{"formula": "zinc manganese aluminum sulfide Zn2MnAl3S8", "sg": "R-3m, rhombohedral", "xc": "DFT-HSE06", "calculated band gap [eV]": 0.00}
{"formula": "Ba3Zn2In3 intermetallic", "sg": "Cmcm, orthorhombic", "xc": "DFT-r2SCAN", "wavelength (dip in reflectance) [nm]": 660, "reflectance (dip in reflectance) [%]": 49}
{"formula": "mercury technetium fluoride Hg2TcF5", "sg": "C2/m, monoclinic", "xc": "r2SCAN+rVV10", "mean Bader charge (Hg) [e]": 0.52, "mean Bader charge (Tc) [e]": 2.32, "mean Bader charge (F) [e]": -0.67}
{"formula": "La6SeS5", "sg": "C2/m, monoclinic", "xc": "r2SCAN+rVV10", "calculated band gap [eV]": 0.00}
{"formula": "Zr6TiRh5 intermetallic", "sg": "Immm, orthorhombic", "xc": "DFT-r2SCAN", "magnetisation [T]": 0.14, "spin polarisation at Fermi level [%]": -4}
{"formula": "SiO2", "sg": "Cmcm, orthorhombic", "xc": "r2SCAN with spin–orbit coupling", "valence spin splitting [meV]": 0.00, "valence spin splitting coefficient α [eV Å]": 0.00, "conduction spin splitting [meV]": 0.00, "conduction spin splitting coefficient α [eV Å]": 0.00}
{"formula": "titanium telluride TiTe2", "sg": "P63mc, hexagonal", "xc": "r2SCAN+rVV10", "interband ε2 (0.5 eV)": 10, "interband ε2 (0.75 eV)": 24, "interband ε2 (1 eV)": 29, "interband ε2 (1.25 eV)": 18, "interband ε2 (1.5 eV)": 8.9, "interband ε2 (2 eV)": 6.4}
{"formula": "Al2IrNiFe2Mn2", "sg": "P-4m2, tetragonal", "case": "Ir-193 Mossbauer data", "xc": "DFT-r2SCAN", "isomer shift against Ir metal (Ir) [mm/s]": 0.50}
{"formula": "Nd4Ge3S12", "sg": "R3c, rhombohedral", "xc": "DFT-r2SCAN", "remark": "4f levels left out", "gap slope with pressure [meV/GPa]": -9.7, "calculated gap slope with log volume [eV]": 0.54, "calculated least direct gap slope with log volume [eV]": -0.12, "hydrostatic bulk modulus [GPa]": 55.5}
{"formula": "magnesium aluminum fluoride MgAlF5", "sg": "P212121, orthorhombic", "xc": "DFT-r2SCAN", "quadrupole coupling size (Al) [MHz]": 4.15, "highest NQR line (Al) [MHz]": 1.12}
{"formula": "strontium lanthanum germanide Sr3La3Ge4", "sg": "Amm2, orthorhombic", "xc": "DFT-r2SCAN", "volume [Å³ per atom]": 30.3}
{"formula": "LiThPdGe2", "sg": "I-4m2", "xc": "DFT-r2SCAN", "quadrupole coupling size (Th) [MHz]": 804, "highest NQR line (Th) [MHz]": 241, "field gradient Vzz (Pd) [×10²¹ V/m²]": -2.23, "field gradient's asymmetry (Pd)": 0.00, "quadrupole coupling size (Pd) [MHz]": 35.5, "highest NQR line (Pd) [MHz]": 10.7}